| Compound | System | Functional | Remark | E$_{B}$(C 1s) (adsorbate-free surface E$_{vac}$ = 0, calibrated to one experimental line) [eV] |
|---|---|---|---|---|
| HfO$_{2}$($\bar{1}$11) (monoclinic, clean surface) | C atom (bonded to 3 H and Pt; one of 2 alike) of intact adsorbed Pt(MeCp)Me3, coverage 0.76 per nm² | r²SCAN ΔSCF on r²SCAN+rVV10 geometries | its lab check passed, but had no case like this | 289.29 |
| hydroxylated monoclinic ZrO2(-111), with 4.5 bridging OH per nm² | C atom (bonded to H and 2 C; one of 3 alike) of intact adsorbed HfCp(NMe2)3, coverage 0.75 per nm² | PBEsol ΔSCF on r²SCAN+rVV10 geometries | its lab check passed, but had no case like this; partly dissociated, with a bond stretched by over 18%; at best metastable, as a reacted form is lower; a bond of the surface opens | 288.35 |
| hydroxylated α-Al2O3(0001), with 15.3 bridging OH per nm² | C atom (in C12H29N3Ta; bonded to 2 H, N and C; one of 4 alike) of the adsorbed product of the step O-H* + Ta(NtBu)(NEt2)3 → O-Ta(NtBu)(NEt2)2* + HNEt2, coverage 0.73 per nm² | r²SCAN ΔSCF on r²SCAN+rVV10 geometries | its lab check passed, but had no case like this; the product may have lower forms | 289.25 |
| α-cristobalite SiO2(101) with 4.9 Cl per nm² | C atom (in CH3; bonded to 3 H, and to Si of the surface) of reacted AlMe3 (split into C2H6AlCl (with Cl from the slab, with no bond to the surface) and CH3 (on Si)), coverage 0.61 per nm² | r²SCAN ΔSCF on r²SCAN+rVV10 geometries | its lab check passed, but had no case like this; other products may be lower | 289.68 |